Calculated properties

polar orthorhombic (Pca21) ZrO2 with In on 12.5% of the cation sites and Ta on 12.5% of the cation sites, stress-free, one quasi-random Zr24In4Ta4O64 cell, single domain, axis 1 the long one and 3 along the polarization as counted from fluorite by DFT-HSE06 (remark: not checked against measurements) => piezoelectric constant d33 -2.5 pm/V, piezoelectric constant d31 -11.8 pm/V, piezoelectric constant d32 -1.4 pm/V, piezoelectric constant d15 -7.3 pm/V, piezoelectric constant d24 6.1 pm/V, piezoelectric constant d33,f of a clamped film (along c) -4.98 pm/V
wurtzite-type AlN with indium substituted on 25% of the cation sites, 0 GPa, Al36In12N48 quasirandom supercell, single configuration, one polar domain by DFT-HSE06 (remark: the same calculation in r2SCAN+rVV10 missed its lab check) => piezoelectric constant d33 5.3 pm/V, piezoelectric constant d31 -2.4 pm/V, piezoelectric constant d15 -3.7 pm/V, piezoelectric constant d33,f of a clamped film (along c) 3.87 pm/V
polar orthorhombic (space group No. 29) ZrO2 co-substituted with Gd (12.5% of cation sites) and Ti (6.25% of cation sites) plus compensating O-site vacancies (3.12% of O sites), zero stress, single Zr26Gd4Ti2O62 SQS, single domain, axis 1 ∥ long axis, axis 3 ∥ P (fluorite reference) by DFT-r2SCAN (remark: not checked against measurements; the polar phase is strongly distorted) => piezoelectric constant d33 -0.8 pm/V, piezoelectric constant d31 -1.6 pm/V, piezoelectric constant d32 -0.8 pm/V, piezoelectric constant d15 0.3 pm/V, piezoelectric constant d24 11.4 pm/V, piezoelectric constant d33,f of a clamped film (along c) -1.54 pm/V
polar orthorhombic (Pca21) Hf0.5Zr0.5O2 with In on 12.5% of the cation sites and Ta on 12.5% of the cation sites, zero stress, single Hf12Zr12In4Ta4O64 SQS, single domain, axis 1 ∥ long axis, axis 3 ∥ P (fluorite reference) by r²SCAN+rVV10 (remark: not checked against measurements) => piezoelectric constant d33 -2.6 pm/V, piezoelectric constant d31 -5.5 pm/V, piezoelectric constant d32 -1.6 pm/V, piezoelectric constant d15 -4.0 pm/V, piezoelectric constant d24 7.0 pm/V, piezoelectric constant d33,f of a clamped film (along c) -4.54 pm/V
wurtzite-structure AlN containing 12.5 at.% strontium and 12.5 at.% tin relative to total cations, 0 GPa, Al36Sr6Sn6N48 quasirandom supercell, single configuration, one polar domain by DFT-HSE06 (remark: the same calculation in r2SCAN+rVV10 missed its lab check) => piezoelectric constant d33 5.6 pm/V, piezoelectric constant d31 -2.6 pm/V, piezoelectric constant d15 -4.3 pm/V, piezoelectric constant d33,f of a clamped film (along c) 3.81 pm/V
wurtzite-type AlN with lutetium substituted on 8.33% of the cation sites, 0 GPa, Al44Lu4N48 quasirandom supercell, single configuration, one polar domain by DFT-r2SCAN (remark: the same calculation in r2SCAN+rVV10 missed its lab check) => piezoelectric constant d33 7.0 pm/V, piezoelectric constant d31 -2.8 pm/V, piezoelectric constant d15 -2.6 pm/V, piezoelectric constant d33,f of a clamped film (along c) 5.01 pm/V
polar Pca2₁ phase of HfO2 with 6.25 cat.% Nd and compensating vacancies on 1.56% of O sites, zero stress, single Hf30Nd2O63 SQS, single domain, axis 1 ∥ long axis, axis 3 ∥ P (fluorite reference) by DFT-r2SCAN (remark: not checked against measurements) => piezoelectric constant d33 -1.9 pm/V, piezoelectric constant d31 -3.8 pm/V, piezoelectric constant d32 -2.0 pm/V, piezoelectric constant d15 -4.2 pm/V, piezoelectric constant d24 6.4 pm/V, piezoelectric constant d33,f of a clamped film (along c) -3.64 pm/V
wurtzite GaN with B on 25% of the cation sites, stress-free, one quasi-random Ga36B12N48 cell, single domain by DFT (LDA) (remark: the same calculation in r2SCAN+rVV10 missed its lab check) => piezoelectric constant d33 0.6 pm/V, piezoelectric constant d31 -0.9 pm/V, piezoelectric constant d15 -2.0 pm/V, piezoelectric constant d33,f of a clamped film (along c) 0.16 pm/V